{"formula": "α-cristobalite SiO₂(101) slab bearing 4.9 single silanols (≡Si-OH) per square nanometer of surface", "case": "band of the Hf-O stretch of OH bonded to Hf (the higher in wavenumber of 2 such; one mode per cell) at the reacting site after the step O-HfCl2(OH)* + H2O → O-HfCl(OH)2* + HCl (earlier: HfCl4 binds at O-H and loses Cl as HCl, then H2O replaces the grafted group's Cl with OH, releasing HCl), 1.6 nm² cell", "xc": "PBEsol", "remark": "not checked against measurements; the product may have lower forms; less sure, as it couples to atoms that were held; rough, from few k-points", "infrared intensity (per cell, summed over both in-plane directions) [km/mol]": 180}